crystal & system & theory & remark & binding energy of the reactant to the surface (negative if bound) [eV] & E(product) − E(separated reactants) [eV] \\
\hline
a-SiO2 surface with OH coverage of 4.1 nm⁻² & etch step (*O)2SiCl2 + Cl2(g) → (*O)SiCl3 + *OCl (Cl2 breaking the Si-O back bond; once the site has reacted with 1 HCl), site: Si, initial bonds: O 1.60 Å, O 1.61 Å, Cl 2.03 Å, Cl 2.04 Å, bond broken: 1.61 Å, cell area: 1.45 nm² & HSE06-D3(BJ)//r2SCAN+rVV10 with a ωB97M-V cluster correction & not checked against measurements; one patch of a glass that a learned potential made; one site of one small amorphous model; the surface is metastable, as it has a lower form & -0.46 & 1.02 \\